First-principles data

crystal, space group, case, theory, remark, result
Ga5Mg, P-6m2, -, DFT (LDA), -, density of states within about 0.2 eV of the Fermi energy 0.395 states/eV per atom
HgPt3, Pm-3m, biaxially strained by -0.8% in the (111) plane, DFT (r2SCAN), -, density of states within about 0.2 eV of the Fermi energy 0.936 states/eV per atom; avg. Fermi velocity vF 4.071 10⁵ m/s; strain energy 1.121 meV atom⁻¹; mean in-plane stress σ∥ (positive = tensile) -1.446 GPa
Bi2CrFe, P-3m1, -, DFT (LDA), "doubtful: the run may have ended in a false, metastable or unconverged electronic or spin state", density of states within about 0.2 eV of the Fermi energy 2.252 states/eV per atom; avg. Fermi velocity vF 1.369 10⁵ m/s; largest local magnetic moment (spin contribution) 0.000 μ_B
Li2PbPBi, P4mm, -, DFT (PBE), -, density of states within about 0.2 eV of the Fermi energy 0.369 states/eV per atom
SnTe2Zn, R-3m, at a pressure of 4 GPa, PW91, -, density of states within about 0.2 eV of the Fermi energy 0.320 states/eV per atom; avg. Fermi velocity vF 8.653 10⁵ m/s
CsLaS6Ti2, P-6m2, at a pressure of 3 GPa, DFT (LDA), -, density of states within about 0.2 eV of the Fermi energy 0.293 states/eV per atom
Al3Ge2, P4/mbm, -, DFT (PBEsol), doubtful, density of states within about 0.2 eV of the Fermi energy 0.364 states/eV per atom
GeMoSi3Ta, Amm2, -, BLYP, -, density of states within about 0.2 eV of the Fermi energy 0.295 states/eV per atom
O5TiW, Amm2, biaxially strained by -1.2% in the (010) plane, DFT (PBE), -, density of states within about 0.2 eV of the Fermi energy 0.078 states/eV per atom; strain energy 5.817 meV atom⁻¹; mean in-plane stress σ∥ (positive = tensile) -5.622 GPa
C2N3V5, R-3m, at a pressure of 8 GPa, DFT (r2SCAN), -, density of states within about 0.2 eV of the Fermi energy 0.593 states/eV per atom
N3TaV2, P-3m1, -, DFT (PBEsol), -, density of states within about 0.2 eV of the Fermi energy 0.709 states/eV per atom
RbAu5, P6/mmm, -, r2SCAN+D3(BJ), -, density of states within about 0.2 eV of the Fermi energy 0.209 states/eV per atom
tetragonal strontium disilicide, -, +1.2% axial strain in the [001] direction, DFT (r2SCAN), -, "density of states within about 0.2 eV of the Fermi energy 0.285 states/eV per atom; strain energy 1.382 meV atom⁻¹; σ (uniaxial, tension positive) 1.689 GPa"
WTcO6, P4/mmm, on the lattice of ReTcO6, DFT (PBEsol), -, density of states within about 0.2 eV of the Fermi energy 0.184 states/eV per atom
Si5C4Ge, P3m1, at 16 GPa, DFT (PBEsol), doubtful: the cell's symmetry or starting geometry may have kept it from a lower structure, density of states within about 0.2 eV of the Fermi energy 0.157 states/eV per atom
NbSe2, -, "sheet, -2.4% biaxial strain in its plane", GFN1-xTB (tight binding), -, density of states within about 0.2 eV of the Fermi energy 1.677 states/eV per atom; strain energy 4.809 meV atom⁻¹; mean normal membrane stress (tension positive) -0.755 N/m